First-principles data

We ran r²SCAN on a thin (10-10)-oriented layer of Hf6Sn2Ge (≈13-Å-thick layer with the outermost Sn substituted by In, indices in the ordered crystal's lattice basis) and found that its E_vac − E_F is 4.08 eV.

We ran r²SCAN on a thin (110)-oriented layer of AuBi (thickness ≈ 10 Å, Cu substituted for the outermost Au) and found that its E_vac − E_F is 4.29 eV.

We ran HSE06 on the (110) face of Co2Pt3Cu (P4/mmm) (film thickness 7.6 Å) and found that its E_vac − E_F is 4.87 eV.

When a thin (110)-oriented layer of Ba3Ca (thickness ≈ 14 Å, Eu substituted for the outermost Ba) is calculated with r²SCAN, the E_vac − E_F is 2.65 eV.

We ran PBEsol on the (11-20) face of BaSrF2 (R-3m) (film thickness 11.0 Å) and found that its E_vac − E_F is 2.18 eV.

When the (100) face of TiMn2Ga5 (I4/mmm) (film thickness 7.6 Å) is calculated with vdW-DF-C09, the E_vac − E_F is 4.37 eV.

When the (11-20) face of Ru3CuAl2 (P-3m1) (film thickness 4.2 Å) is calculated with HSE06, the E_vac − E_F is 4.61 eV.

We ran TM on the (010) surface of HfNb2P (Cmcm) (4.9 Å film) and found that its E_vac − E_F is 3.81 eV.

We ran r²SCAN+rVV10 on the (110) face of Ti4WCo3 (P4/mmm) (film thickness 10.7 Å) and found that its E_vac − E_F is 4.39 eV.

We ran r²SCAN on the (110) face of HfPdNi (I4mm) (film thickness 9.3 Å) and found that its E_vac − E_F is 4.24 eV.

When the (11-20) face of CoNiCu2 (R-3m) (film thickness 7.4 Å) is calculated with r²SCAN, the E_vac − E_F is 4.38 eV.

We ran HISS on the (110) face of NiCuZnAl (P4mm) (film thickness 8.2 Å) (remark: doubtful) and found that its E_vac − E_F is 4.78 eV.

When the (101) face of La6Sn3O2 (I4/mmm) (film thickness 4.8 Å) is calculated with r²SCAN+D3(BJ), the E_vac − E_F is 2.35 eV.

We ran PBEsol on the (001) surface of Ba3AuAg3 (C2/m) (15.9 Å film) and found that its E_vac − E_F is 2.56 eV.

When the (11-20) face of IrPd5 (P-6m2) (film thickness 8.2 Å) is calculated with vdW-DF3-opt2, the E_vac − E_F is 5.20 eV.

When the (010) face of BaPt2GeBi (P21/m) (film thickness 4.7 Å) is calculated with HSE06, the E_vac − E_F is 2.80 eV.